Calculations on arsenic incorporated on the zinc sublattice in ZnO (charge +1, atom: O with 1 As at 1.84 Å and 3 Zn at 2.07 to 2.13 Å, 1.8 Å from the defect) with PBEsol ΔSCF on r²SCAN geometries (remark: such values missed their lab check) yield an O 1s binding energy shift with respect to the pristine bulk of 1.29 eV.
With r²SCAN ΔSCF on HSE06 geometries, we obtain for an O atom (bonded to 2 Si at 1.57 to 1.81 Å with an angle of 153°; 0.0 Å from the defect's centre; 3.1 Å into the amorphous SiO2 from the interface) at an O dangling bond (backed by one Si) (charge -1; 3.1 Å into the amorphous SiO2 from the interface) in a stack of SiO2 on Si(001) (model 4) (remark: atoms' shifts narrowly missed their lab check; one small model of the interface) a XPS binding-energy shift of O 1s from the same atom's defect-free value of -2.62 eV.
With LAK ΔSCF on r²SCAN geometries, we obtain for an O atom (of a hydroxyl; neighbours Zn at 1.94 Å (which has 4 O), Zn at 2.14 Å (5 O), Zn at 2.16 Å (4 O); H at 0.967 Å; 0.97 Å from the defect) at interstitial H (charge +1; as a hydroxyl; nearest metals Zn at 2.5 Å, Zn at 2.6 Å, Zn at 2.6 Å, Zn at 2.9 Å and Zn at 3.0 Å) in a-InGaZnO (In:Ga:Zn = 1:1:2) (remark: a learned potential made the glass; includes a lasting rearrangement of the glass; without the cell's charged background, about 0.2 eV higher per unit of positive charge) an O 1s core-level binding energy shift relative to the O average in the defect-free film of 2.18 eV.
Calculations on an O atom (bonded to 3 Al at 1.78 to 1.84 Å; 2.4 Å from the defect's centre; 5.3 Å into the amorphous Al2O3 from the interface) at an O vacancy (charge 0; 5.1 Å into the amorphous Al2O3 from the interface) in a stack of a-Al2O3-coated a-InGaZnO4 with PBEsol ΔSCF on HSE06 geometries (remark: atoms' shifts narrowly missed their lab check; one small model of the interface) yield a XPS binding-energy shift of O 1s from the same atom's defect-free value of 0.01 eV, an initial-state component of the O 1s CLS vs. the same atom in the defect-free cell of 0.39 eV and a final-state relaxation contribution to the O 1s BE shift vs. the same atom with no defect of -0.38 eV.
With PBEsol ΔSCF on HSE06 geometries, we obtain for an O atom (bonded to 2 Al at 1.80 to 1.88 Å and 1 Zn at 1.90 Å; 2.8 Å from the defect's centre; 0.1 Å into the amorphous InGaZn4O7 from the interface) at C on O's site with added H (charge +4; spin moment 1 μB; 1.6 Å into the amorphous InGaZn4O7 from the interface) in a stack of a-Al2O3-coated a-InGaZn4O7 (remark: atoms' shifts narrowly missed their lab check; one small model of the interface; the mean of any spin-split line; includes a wider rearrangement of the stack; a lower structure may be missing) a XPS binding-energy shift of O 1s from the same atom's defect-free value of 0.46 eV.
Calculations on an O atom (in F4HOW; bonded to H and W; donating an H bond to O) of the adsorbed product of the step O-WF5* + H2O → O-WF4(OH)* + HF (earlier: WF6 binds at O-H and loses F as HF) on low-cristobalite SiO2 (101) facet terminated by single silanols at 4.9/nm² (adsorbed at a surface density of 0.61 × 10¹⁴ per cm²) with PBEsol ΔSCF on r²SCAN+rVV10 geometries (remark: not checked against measurements; the product may have lower forms) yield a ΔE_B(O 1s) relative to O bound to 2 H in H2O(g) of -1.60 eV.
Calculations on an O atom (neighbours Zn at 2.02 Å (which has 4 O), In at 2.04 Å (5 O), Zn at 2.11 Å (5 O), In at 2.12 Å (6 O)) in a-InGaZnO (In:Ga:Zn = 4:2:3) (quenched structure 1, no defects) with r²SCAN ΔSCF (remark: not checked against measurements; a learned potential made the glass) yield an O 1s core-level binding energy shift relative to the O average in the defect-free film of -0.66 eV.
With PBEsol ΔSCF on HSE06 geometries, we obtain for an O atom (bonded to 2 Hf at 2.05 to 2.11 Å and 1 In at 2.16 Å; 0.7 Å into the amorphous HfO2 from the interface) in a stack of HfO2 on InAs(001) (In-term.) (remark: atoms' shifts narrowly missed their lab check; one small model of the interface) an E_B − ⟨E_B⟩ for O 1s (average taken inside the amorphous HfO2) of -0.51 eV, an O 1s binding energy shift without final-state screening, measured from the average line inside the amorphous HfO2 of -0.06 eV and an O 1s final-state shift vs. the mean BE inside the a-HfO2 layer of -0.45 eV.